At the HSE06 on r2SCAN geometries level, an In atom (neighbours O at 2.09, 2.12, 2.19, 2.21, 2.26 and 2.52 Å; nearest metal Zn at 3.13 Å; 6.17 Å from the defect) at an O vacancy holding one H (charge 0; as H on metal; the missing O was bonded to 2 In and 2 Zn; nearest metals Zn at 1.8 Å, Zn at 2.1 Å, In at 2.5 Å, In at 2.8 Å and In at 3.1 Å) in non-crystalline In-Zn oxide of metal composition In:Zn = 2:1 (remark: a learned potential made the glass; it may ionize in a larger cell; this form is never the stable one in HSE06) shows a s-orbital spin population in the atom's PAW sphere of 0.002 electrons, a np↑ − np↓ within the atomic PAW sphere of 0.001 electrons and an atomic d spin population ρd within the PAW radius of 0.000 electrons.
According to HSE06 on r2SCAN geometries, an In atom (neighbours O at 2.00, 2.05, 2.07 and 2.08 Å; nearest metal Ga at 3.17 Å; 2.9 Å from the defect) at an O vacancy holding one H (charge 0; as H on metal; the missing O was bonded to 2 In and 1 Zn; nearest metals Zn at 1.9 Å, In at 1.9 Å, In at 2.9 Å, In at 2.9 Å and Ga at 3.2 Å) in amorphous 4:2:3 indium-gallium-zinc oxide (remark: a learned potential made the glass; this form is never the stable one in HSE06) has a s-orbital spin population in the atom's PAW sphere of -0.001 electrons, a np↑ − np↓ within the atomic PAW sphere of -0.001 electrons and an atomic d spin population ρd within the PAW radius of 0.000 electrons.
At the r2SCAN meta-GGA level, an In atom (neighbours O at 2.07, 2.10, 2.17, 2.17 and 2.18 Å; nearest metal Ga at 3.02 Å; 4.96 Å from the defect) at an O vacancy holding one H (charge 0; as H on metal; the missing O was bonded to 3 In and 1 Zn; nearest metals Zn at 1.8 Å, In at 2.2 Å, In at 2.4 Å, In at 2.4 Å and Ga at 3.7 Å) in InGaZnO4 (amorphous) (remark: a learned potential made the glass; it may ionize in a larger cell; this form is never the stable one in HSE06) shows a s-orbital spin population in the atom's PAW sphere of 0.003 electrons, a np↑ − np↓ within the atomic PAW sphere of 0.003 electrons and an atomic d spin population ρd within the PAW radius of 0.001 electrons.
At the LAK on r2SCAN geometries level, a Zn atom (neighbours O at 1.88, 1.88 and 1.90 Å; nearest metal Zn at 2.80 Å; 1.69 Å from the defect) at an O vacancy with one H 4.0 Å away (charge 0; as H on metal; the missing O was bonded to 1 Ga and 3 Zn; the metals nearest to the vacant site are Zn at 1.6 Å, Zn at 1.7 Å, Zn at 1.8 Å, Zn at 3.5 Å and Zn at 3.5 Å) in amorphous 1:3:6 indium-gallium-zinc oxide (remark: a learned potential made the glass; this form is never the stable one in HSE06) shows a s-orbital spin population in the atom's PAW sphere of -0.005 electrons, a np↑ − np↓ within the atomic PAW sphere of 0.005 electrons and an atomic d spin population ρd within the PAW radius of 0.016 electrons.
At the LAK on r2SCAN geometries level, a Ga atom (neighbours O at 1.81, 1.86 and 1.89 Å; nearest metal Ga at 3.00 Å; 1.82 Å from the defect) with the most spin in its sphere at an O vacancy with one H 2.5 Å away (charge 0; as H on metal; the missing O was bonded to 1 In and 3 Ga; the metals nearest to the vacant site are Ga at 1.8 Å, Ga at 2.0 Å, Ga at 2.3 Å, In at 2.6 Å and Ga at 3.2 Å) in amorphous In-Ga oxide (In:Ga = 1:2) (remark: a learned potential made the glass; this form is never the stable one in HSE06) shows a s-orbital spin population in the atom's PAW sphere of 0.109 electrons, a np↑ − np↓ within the atomic PAW sphere of 0.112 electrons and an atomic d spin population ρd within the PAW radius of 0.005 electrons.
At the LAK on r2SCAN geometries level, an H atom (neighbours Zn at 1.64 Å (which has 3 O), In at 1.91 Å (4 O); nearest O at 2.90 and 2.96 Å) at an O vacancy holding one H (charge 0; as H on metal; the missing O was bonded to 1 In and 2 Zn; nearest metals Zn at 1.6 Å, In at 2.1 Å, Zn at 2.3 Å, In at 2.9 Å and Zn at 3.4 Å) in non-crystalline In-Zn oxide of metal composition In:Zn = 1:1 (remark: a learned potential made the glass; this form is never the stable one in HSE06) shows a s-orbital spin population in the atom's PAW sphere of 0.011 electrons.
At the HSE06 on r2SCAN geometries level, a Ga atom (neighbours O at 1.82, 1.84, 1.85 and 1.88 Å; nearest metal Zn at 2.98 Å; 4.24 Å from the defect) at an O vacancy with one H 2.7 Å away (charge 0; as H on metal; the missing O was bonded to 1 In, 1 Ga and 2 Zn; the metals nearest to the vacant site are Ga at 1.7 Å, In at 2.0 Å, Zn at 2.8 Å, Zn at 3.0 Å and Zn at 3.0 Å) in amorphous 3:1:2 indium-gallium-zinc oxide (remark: a learned potential made the glass; it may ionize in a larger cell; this form is never the stable one in HSE06) shows a s-orbital spin population in the atom's PAW sphere of 0.002 electrons, a np↑ − np↓ within the atomic PAW sphere of 0.001 electrons and an atomic d spin population ρd within the PAW radius of 0.001 electrons.
According to r2SCAN meta-GGA, an O atom (neighbours In at 2.10 Å (which has 5 O), In at 2.13 Å (6 O), In at 2.25 Å (6 O), In at 2.42 Å (5 O); 3.06 Å from the defect) at an O vacancy with one H 3.6 Å away (charge 0; as H on metal; the missing O was bonded to 4 In; the metals nearest to the vacant site are In at 2.0 Å, In at 2.2 Å, In at 2.4 Å, In at 2.5 Å and In at 3.5 Å) in non-crystalline In-Zn oxide of metal composition In:Zn = 5:1 (remark: a learned potential made the glass; it may ionize in a larger cell; this form is never the stable one in HSE06) has a s-orbital spin population in the atom's PAW sphere of 0.005 electrons and a np↑ − np↓ within the atomic PAW sphere of 0.034 electrons.
According to r2SCAN meta-GGA, a Ga atom (neighbours O at 1.83, 1.85, 1.85 and 1.88 Å; nearest metal Ga at 2.82 Å; 5.21 Å from the defect) at an O vacancy holding one H (charge 0; as H on metal; the missing O was bonded to 3 Ga; nearest metals Ga at 1.8 Å, Ga at 2.3 Å, Ga at 2.8 Å, Ga at 3.1 Å and Ga at 3.6 Å) in Ga2O3 (amorphous) (remark: a learned potential made the glass; this form is never the stable one in HSE06) has a s-orbital spin population in the atom's PAW sphere of 0.002 electrons, a np↑ − np↓ within the atomic PAW sphere of 0.001 electrons and an atomic d spin population ρd within the PAW radius of 0.003 electrons.
At the HSE06 on r2SCAN geometries level, an H atom (neighbours Zn at 1.71 Å (which has 3 O), Zn at 1.73 Å (4 O); nearest O at 2.61 and 2.62 Å) at an O vacancy with one H 2.1 Å away (charge 0; as H on metal; the missing O was bonded to 4 Zn; the metals nearest to the vacant site are Zn at 1.9 Å, Zn at 2.0 Å, Zn at 2.1 Å, Zn at 2.4 Å and Zn at 2.7 Å) in non-crystalline In-Zn oxide of metal composition In:Zn = 1:5 (remark: a learned potential made the glass; it may ionize in a larger cell; this form is never the stable one in HSE06) shows a s-orbital spin population in the atom's PAW sphere of 0.011 electrons.
At the r2SCAN meta-GGA level, an In atom (neighbours O at 2.06, 2.10, 2.16, 2.22 and 2.29 Å; nearest metal Ga at 2.84 Å; 2.72 Å from the defect) at an O vacancy holding one H (charge 0; as H on metal; the missing O was bonded to 3 In and 1 Ga; nearest metals Ga at 1.7 Å, In at 2.2 Å, In at 2.7 Å, In at 2.8 Å and Ga at 3.5 Å) in non-crystalline In-Ga oxide of metal composition In:Ga = 1:1 (remark: a learned potential made the glass; this form is never the stable one in HSE06) shows a s-orbital spin population in the atom's PAW sphere of 0.023 electrons, a np↑ − np↓ within the atomic PAW sphere of 0.023 electrons and an atomic d spin population ρd within the PAW radius of 0.012 electrons.
At the LAK on r2SCAN geometries level, an O atom (neighbours Ga at 1.87 Å (which has 4 O), Ga at 1.89 Å (4 O), Ga at 1.92 Å (3 O); 3.18 Å from the defect) at an O vacancy holding one H (charge 0; as H on metal; the missing O was bonded to 2 Ga and 1 Zn; nearest metals Ga at 1.8 Å, Ga at 2.0 Å, Zn at 2.4 Å, Ga at 3.6 Å and Ga at 3.6 Å) in amorphous Ga-Zn oxide (Ga:Zn = 2:1) (remark: a learned potential made the glass; it may ionize in a larger cell; this form is never the stable one in HSE06) shows a s-orbital spin population in the atom's PAW sphere of 0.010 electrons and a np↑ − np↓ within the atomic PAW sphere of 0.038 electrons.